Calculated properties

formula & symmetry & system & theory & remark & result \\
\hline
tetragonal Zr2AgAl & No. 123 & neutral point defect V_Al, 32-atom host supercell, chemical potentials taken from the elemental phases & DFT-HSE06 & doubtful: it includes the strain energy of another functional's geometry & ΔE_f 3.13 eV \\
EuAu5 & P6/mmm & Sr substituting for Eu, 1 in 6 & DFT-PBEsol & - & energy of substitution 0.01 eV \\
tetragonal Ba5Mg4Ga & No. 123 & (110)-oriented surface, d_slab = 8.8 Å & DFT-HSE06 & doubtful: it includes the strain energy of another functional's geometry & surface energy γ 0.43 J/m2 \\
LaSn & - & slab model of the (001) surface, thickness ~13 Å, Ba replacing the outermost La atoms & DFT-HSE06 & - & computed E_g 0.00 eV \\